Simulation summary

Formula, Symmetry, Functional, Binding energy of the lowest direct exciton [eV], Refractive index at 589 nm with excitons
Ra2YPO6, Fm-3m, HSE06+BSE, 0.820, 2.069